According to DFT (LDA), ZrSnS₂Se₂ in P3m1, no. 156 (+2% uniaxial strain parallel to [11̄00]) has a calculated Eg^dir of 1.008 eV.
At the DFT-PBEsol level, KRuSn₂O₆ in P4/mmm, no. 123 shows a max. atomic spin moment ms of 3.632 Bohr magnetons.